Calculated properties

bond cleavage in HCOOH* yielding CHOH* and O* on the (111) facet of Rh after preadsorption of 1.9 C5H4Et per nm², 1.57 nm² cell
functional: rev-vdW-DF2
remark: this method missed its lab check on clean surfaces' barriers
activation barrier from the adsorbed reactant: 0.86 eV
reverse activation barrier from the separately adsorbed products: 0.66 eV

amorphous gallium zinc oxide with an atomic Ga:Zn ratio of 2:1, O atom (bonded to 2 Ga and 1 Zn; to 2 Ga without the defect; 3.81 Å from the defect) at an O vacancy holding two H (charge 0; as two H on metals; the missing O was bonded to 2 Ga and 1 Zn; nearest metals Ga at 1.7 Å, Zn at 1.8 Å, Ga at 2.1 Å, Ga at 3.0 Å and Ga at 3.3 Å)
functional: HSE06 on r2SCAN geometries
remark: such values missed their lab check; a learned potential made the glass
quadrupole coupling C_Q of ¹⁷O: -5.49 MHz

hydroxylated hexagonal La2O3(0001), with 10.0 OH per nm², reaction O-H* + AlMe3 → O-AlMe2* + CH4 (first ligand exchange), 1.20 nm² cell
functional: transition-state theory on rev-vdW-DF2//r2SCAN+rVV10
remark: r2SCAN+rVV10 missed its lab check on barriers
log10 of the rate constant of crossing the barrier in s⁻¹ (from the adsorbed state, 100 °C): 3.4
log10 of the rate constant of crossing the barrier in s⁻¹ (from the adsorbed state, 200 °C): 5.3
log10 of the rate constant of crossing the barrier in s⁻¹ (from the adsorbed state, 300 °C): 6.5
log10 of the rate constant of crossing the barrier in s⁻¹ (from the adsorbed state, 400 °C): 7.4

hydroxylated monoclinic (-111) HfO2 with surface densities of 2.3 × 10¹⁴ cm⁻² terminal OH, 2.3 × 10¹⁴ cm⁻² bridging OH and 2.3 × 10¹⁴ cm⁻² H2O, surface Hf atom (bonded to 6 O, and to Br of the adsorbate; 1.9 Å below the adsorbate-free surface's top heavy atom) beside reacted HBr (split into Br (on Hf) and H (on O)), coverage 0.76 per nm²
functional: r2SCAN+rVV10
remark: other products may be lower
shortest bond length Hf-O: 2.07 Å
longest bond length Hf-O: 2.25 Å
bond length Hf-Br (to the adsorbate): 2.79 Å

reaction Br2 + Cd(OH)(TeH)(H2O)2 → TeHBr + CdBr(OH)(H2O)2 in aqueous solution, undissociated molecules at 1 mol/L in pure water, no explicit solvent
functional: DLPNO-CCSD(T)/CBS//B3LYP-D4 plus ωB97M-V/SMD solvation
remark: checked against only a few measurements
Gibbs energy of reaction at 25 °C: -151.0 kJ/mol

H/Si0.5Ge0.5(100)-(2×1) at a coverage of one H on each dimer atom, etch step (*Ge)(*Si)GeH2 + H(g) → (*Si)GeH3 + *Ge• (H• breaking the Ge-Ge back bond; once the site has reacted with 1 H2), at a site with one Ge that starts bonded to H at 1.53, H at 1.54, Si at 2.39 and Ge at 2.43 Å, whose 2.43 Å bond breaks, 1.22 nm² cell
functional: RPBE//r2SCAN+rVV10
remark: not checked against measurements; one random arrangement of the alloy
reaction energy (from the separated reactants to the product): -0.94 eV

O-covered Ir(111) at a coverage of 15.7 O atoms/nm², starting from the clean surface, 0.76 nm² cell
functional: r2SCAN+rVV10
remark: a rebuilt layer, which a real surface needn't reach; from a provisional projection
mean O-Ir ICOHP (added O bonded to 3 Ir): -3.42 eV
mean O-Ir bond order ICOBI (added O bonded to 3 Ir): 0.42

substrate-free ZrO2 film with a thickness of 6 cation layers, cut parallel to the (001) plane of the polar Pca21 crystal, polar axis c, 1×2 cell, with 2 × (OH⁻ added on the positive face and H⁺ added on the negative face), doped with 1 Ca for Zr and 1 O vacancy per 53 Å² cell, dopants in the outermost cation layer at the polarization's positive face
functional: one-shot HSE06 on r2SCAN+rVV10 orbitals and geometries
remark: not checked against measurements; the doped film is only metastable
solution energy (taking up rock-salt CaO and giving off monoclinic ZrO2): -0.604 eV per Ca